Crystal, Symmetry, Theory, Average QTAIM atomic volume of Zr [Å³], Average QTAIM atomic volume of Ni [Å³], Average QTAIM atomic volume of Ir [Å³]
Zr2Ni3Ir3, Pmmm, DFT-r2SCAN, 11.4, 12.2, 18.4